Simulation summary

Task: estimate the TASK result for oxygen interstitial close to the amorphous HfO2/amorphous In3GaZn2O8 interface (5.1 Å into the amorphous HfO2 from interface 1, bonded to 3 Hf + 1 O at charge +2, bonded to 3 Hf at charge -2) (remark: one site in one model; a metastable level in HSE06; the glass itself may hold the carrier; the defect moves or rebonds away from this site; the same calculation in HSE06 missed its lab check).
Answer: 0/-1 trap level above the valence band edge of amorphous In3GaZn2O8 0.41 eV

Task: estimate the harmonic transition-state theory on rev-vdW-DF2 result for hydrogen loss from adsorbed CH3OH (CH3OH* → CH3O* + H*) on the Rh(111) slab carrying 1.9 preadsorbed C5H4Me groups per nm² (1.57 nm² cell) (remark: this method missed its lab check on clean surfaces' barriers).
Answer: 200 °C forward rate constant, log10(k/s⁻¹) 6.7, 300 °C forward rate constant, log10(k/s⁻¹) 7.5, 400 °C forward rate constant, log10(k/s⁻¹) 8.1 and log₁₀(k_−1/s⁻¹), reverse step, per site with θ = 1 for each reacting adsorbate, T = 300 °C 7.0